First-principles data

a-HfO₂ (6.7 OH/nm²), reaction Hf(NMe2)4 → HfC8H24N4(H)* (in which the surface's O-H bond parts, with what it took from the surface in brackets; Hf(NMe2)4 = tetrakis(dimethylamido)hafnium) at a full inhibitor layer of butylphosphonic acid (bound by BuPO3H2 + OH* → PC4H10O3* + H2O; 3.3 per nm²), slab cell with a surface area of 1.19 nm²
functional: HSE06-D3(BJ)//r2SCAN+rVV10
remark: not checked against measurements; an unconfirmed saddle; one patch of a glass that a learned potential made
E_TS relative to the separated reactants: 0.54 eV
activation energy E_a referenced to the adsorbed state: 1.33 eV
inhibitor-induced shift in transition-state energy (inhibited minus uninhibited surface, each at its best site): 3.01 eV

a-Si₃N₄ (4.3 NH₂/nm², 4.3 NH/nm²) after the reaction N-H* + MoF₆ → N-MoF₅* + HF, reaction MoF5* + H2 → MoHF4* + HF, slab cell with a surface area of 1.16 nm²
functional: HSE06-D3(BJ)//r2SCAN+rVV10 with a ωB97M-V cluster correction
remark: not checked against measurements; its edge-sharing tetrahedra may be unusually reactive; one patch of a glass that a learned potential made; the precursor's own reaction is doubtful; the saddle may be that of another motion; the slab has a lower form
E_TS relative to the separated reactants: 0.97 eV

a-SiO₂ (4.1 OH/nm²), reaction O-H* + HfCp(NMe2)3 → O-Hf(C5H5)(NMe2)2* + HNMe2 (HfCp(NMe2)3 = (cyclopentadienyl)tris(dimethylamido)hafnium) at a full inhibitor layer of 1,3-dimethylimidazol-2-ylidene (bound by IMe + H* → C5H9N2*; 0.7 per nm²), slab cell with a surface area of 1.45 nm²
functional: optB88-vdW//r2SCAN+rVV10
remark: not checked against measurements; an unconfirmed saddle; one patch of a glass that a learned potential made; the slab has a lower form
E_TS relative to the separated reactants: -1.28 eV
inhibitor-induced shift in transition-state energy (inhibited minus uninhibited surface, each at its best site): 0.62 eV

a-Al₂O₃ (7.2 OH/nm²), reaction [C2H5O]* + Mo(PhEt)2 → [C2H5O]Mo(PhEt)* + PhEt (Mo(PhEt)2 = bis(ethylbenzene)molybdenum) at a full inhibitor layer of ethanol (bound by EtOH + OH* → C2H5O* + H2O; 5.4 per nm²), less one molecule per cell,, slab cell with a surface area of 1.11 nm²
functional: optB88-vdW//r2SCAN+rVV10
remark: not checked against measurements; from a constrained structure, not a true saddle; one patch of a glass that a learned potential made; the slab has a lower form; the top may be a constrained point on the way into the layer
E_TS relative to the separated reactants: 1.81 eV

bare W(110), reaction Si2Cl6 → Si2Cl3* + Cl* + Cl* + Cl* (in which further bonds part too), 1.13 nm² cell
functional: rev-vdW-DF2//r2SCAN+rVV10
remark: r2SCAN+rVV10 missed its lab check on barriers
E_TS relative to the separated reactants: -0.57 eV

bare Ru(0001) surface, reaction [C6H5N]H* + Hf(NEtMe)4 → [C6H5N]Hf(NEtMe)3* + HNEtMe (Hf(NEtMe)4 = tetrakis(ethylmethylamido)hafnium) at a full inhibitor layer of aniline (bound by aniline → C6H6N* + ½ H2; 1.9 per nm²), slab cell with a surface area of 1.57 nm²
functional: optB88-vdW//r2SCAN+rVV10
remark: not checked against measurements
E_TS relative to the separated reactants: -0.64 eV
activation energy E_a referenced to the adsorbed state: 0.72 eV
reaction energy from the separated reactants to the adsorbed products: -1.66 eV
reaction energy from the separated reactants to the separated products: -0.88 eV